Computed values

compound, symmetry, case, theory, remark, result
gas-phase dissociative ionization e⁻ + InMe2(vinyl) → InMe(vinyl) + CH3⁺ + 2 e⁻, -, -, PBE0-D3(BJ)//ωB97X-D3(BJ), not checked against measurements, thermodynamic threshold energy at 0 K 12.61 eV
the reaction BH3* + Cl* → BH2* + HCl* on Mo(110), -, -, r²SCAN+rVV10//rev-vdW-DF2, not checked against measurements, ΔE_rxn (species adsorbed separately) 2.39 eV
an isolated pair of neutral N and Bi atoms, -, "lowest electronic state found, spin-unrestricted", scalar-relativistic MP2, unlike r2SCAN's, number of spin-up minus spin-down electrons with the atoms 0.4 Å apart 0.00; number of spin-up minus spin-down electrons with the atoms 0.45 Å apart 0.00; number of spin-up minus spin-down electrons with the atoms 0.5 Å apart 0.00
ferroelectric Pca21-phase HfO2 with uncompensated V_O (3.12% of O sites), -, "(001) film at +2% biaxial strain, Hf32O62 cell, single domain, axis 1 the long one and 3 along the polarization as counted from fluorite", r2SCAN meta-GGA, not checked against measurements, piezoelectric coefficient e33 -2.14 C/m²; piezoelectric coefficient e31 -2.96 C/m²; piezoelectric coefficient e32 -1.76 C/m²; piezoelectric coefficient e15 -0.57 C/m²; piezoelectric coefficient e24 0.44 C/m²
CoSi2, "Fm-3m, cubic", "free-standing (100) slab, 0.71 nm thick,, 5 atomic layers, both faces Si-terminated, with 7.1 O atoms/nm² adsorbed in an ordered layer on the top face", RPBE on rescaled r²SCAN geometries, this method missed its lab check on elements' work functions, "electron work function W, mean of the top and bottom sides 4.98 eV"
gaseous BF3(OH2), -, -, PBE0-D3(BJ), -, "shortest B-F distance, centre to ligand 1.337 Å; longest B-F bond length, centre to ligand 1.352 Å; d(B-O), centre to ligand 1.777 Å; intrinsic atomic orbital charge on the central B 0.96 e; net Bader charge on the B center 2.47 e"
unimolecular decomposition FeI(CO)⁻ → I⁻ + Fe(CO) in vacuum, -, -, ωB97M-V//ωB97X-D3(BJ), not checked against measurements; spin-contaminated; a ground state's spin is unsure, energy change on dissociation at 0 K 2.28 eV
wurtzite ZnO with Y on 8.33% of the cation sites and compensating vacancies on 4.17% of the cation sites, -, "stress-free, one quasi-random Zn42Y4O48 cell", r2SCAN meta-GGA, not checked against measurements, basal-plane static dielectric constant at fixed strain 10.65; ε∥(0) for E ∥ c at fixed strain 12.51
β-Si3N4(10-10) with 4.5 NH2 and 4.5 NH per nm², -, "band of the wag of NH2 bonded to Si (mixed with the motion of the slab's own bonds; Si-N stretch of NH2 bonded to Si; 6 modes per cell), 1.3 nm² cell", DFT (PBEsol), "not checked against measurements; less sure, as it couples to atoms that were held", infrared intensity per cell for polarization perpendicular to the surface 190 km/mol
amorphous indium gallium zinc oxide with an atomic ratio of In:Ga:Zn = 3:2:1, -, "O atom (bonded to 2 In, 1 Ga and 1 Zn at 1.86 to 2.23 Å), defect-free, quenched sample 1", HSE06 on r²SCAN geometries, such values missed their lab check; a learned potential made the glass, ¹⁷O quadrupole coupling C_Q (eQV_zz/h) -1.56 MHz
bixbyite O3Y2, -, "C_O center, with the pure elements as reservoirs", HSE06 hybrid DFT, not checked against measurements, E_form at the VBM (q = -2) 16.85 eV
gaseous Cp, -, name: cyclopentadienyl radical, PBE0-D3(BJ)//ωB97X-D3(BJ), this method's mean absolute error is over its lab check's limit, adiabatic EA 1.73 eV